DFT results

With r²SCAN, we obtain for ScTiCu3 [No. 107] a vF (rms) of 3.41 10⁵ m/s, an a-axis plasma energy ħω_p of 3.70 eV, a b-axis plasma energy ħω_p of 3.70 eV and a plasma frequency ωp along c of 3.30 eV.
Calculations on MgGa5N6 [No. 157] with r²SCAN yield a vF (rms) of 2.45 10⁵ m/s, an a-axis plasma energy ħω_p of 2.26 eV, a b-axis plasma energy ħω_p of 2.26 eV and a plasma frequency ωp along c of 2.10 eV.
Calculations on LiAlB4 [P6/mmm] with r²SCAN yield a vF (rms) of 8.49 10⁵ m/s.
Calculations on Lu3S4 [Cmmm] with r²SCAN yield a vF (rms) of 8.19 10⁵ m/s, an a-axis plasma energy ħω_p of 3.41 eV, a b-axis plasma energy ħω_p of 4.24 eV and a plasma frequency ωp along c of 4.31 eV.